DFT results

Bi2In3O8 [C2/m, no. 12] by r2SCAN -> K_0 123 GPa
strontium orthostannate (Sr2SnO4) [Pbam, no. 55], (111)-oriented surface by r2SCAN -> surface energy per unit area 0.8 J/m^2
ε-Ag2V4O11 [C2/m] by r2SCAN -> optical dielectric constant calculated with r2SCAN 6.71
Li2SrP2 [I4/mmm, no. 139] by r2SCAN -> K_0 51 GPa
Pd7Te [Fm-3m, no. 225] by PBEsol -> ρ 11.85 g/cm³, E_compound − E_competing phases 29 meV per atom, total DOS at the Fermi energy 1.29 per eV per atom
Hf2SnP [P63/mmc] by r²SCAN, harmonic -> r2SCAN frequency of the lowest optical mode at Γ (negative values denote imaginary frequencies) 61 cm-1, highest optical phonon frequency at the Gamma point calculated with r2SCAN without LO/TO splitting 382 cm-1, r2SCAN minimum phonon frequency ω_min over cell-doubling modes (< 0 if imaginary) 36 cm-1, max. imag. phonon freq. (r2SCAN, listed as negative, 0 if none) 0 cm-1, r²SCAN maximum phonon frequency ω_max 402 cm-1, r2SCAN phonon frequency averaged over all modes 176 cm-1
MgPt5P [P4/mmm] by r2SCAN -> V/N 15 Å³ per atom
Sr5Nb5O17 [Immm] by r2SCAN -> net spin moment 0.0 Bohr magnetons per atom